DFT results

formula	case	method	remark	Sc_Co defect formation energy (μ_Sc from solid Sc, μ_Co from ferromagnetic bulk Co) [eV]
Sc substituting for one Co atom at a depth of 3.8 Å in Si-terminated CoSi₂(111)	Sc relaxes off the site	r2SCAN+rVV10 on rescaled rev-vdW-DF2 geometries	the same calculation in rev-vdW-DF2 missed its lab check on pure metals; the thin clean slab is slightly more stable with its upper planes slid; a host atom moved far off its site	1.82